Calculated properties

crystal & system & functional & remark & bond dissociation energy at 0 K [eV] \\
\hline
gas-phase removal of the THF ligand from MoCl$_{5}$(thf) to give bare MoCl$_{5}$ & thf: tetrahydrofuran & PBE0-D3(BJ)//ωB97X-D3(BJ) & not checked against measurements & 0.84 \\
the gas-phase dissociation Ni(OH)(hfac) → Ni(OH) + hfac & hfac: hexafluoroacetylacetonato & ωB97M-V//ωB97X-D3(BJ) & not checked against measurements & 4.33 \\
Nb(tBu)Cl$_{4}$(g) → NbCl$_{4}$(g) + tBu(g) & - & ωB97M-V//ωB97X-D3(BJ) & not checked against measurements & 1.12 \\
the gas-phase dissociation AsMe2(OtBu) → AsMe(OtBu) + CH3 & - & CCSD(T)//ωB97X-D3(BJ) & not checked against measurements & 2.70 \\
gas-phase dissociation MoO2H(iPr-amd) → Mo(O)H(iPr-amd) + O & iPr-amd: N,N'-diisopropylacetamidinato & r²SCAN-D4//ωB97X-D3(BJ) & not checked against measurements; a ground state's spin is unsure & 6.58 \\
the gas-phase dissociation YCl2(NEt2) → YCl2 + NEt2 & - & ωB97M-V//ωB97X-D3(BJ) & not checked against measurements & 3.84 \\
the gas-phase dissociation CrO2(OH)(OtBu) → CrO2(OtBu) + OH & - & PBE0-D3(BJ)//ωB97X-D3(BJ) & not checked against measurements; the double hybrid and the other functionals disagree & 3.29 \\
bond scission in a free V(NCO)$_{4}$ molecule to form V(NCO)$_{3}$ and NCO & - & B2GP-PLYP-D3(BJ)//ωB97X-D3(BJ) & not checked against measurements; a structure keeps a stray imaginary mode & 3.58 \\